First-principles data

compound	symmetry	theory	net spin moment [μ_B/atom]
cubic Cr4GaSe8	No. 216	r2SCAN meta-GGA	0.85
monoclinic Ba5P2	No. 15	r2SCAN+rVV10	0.28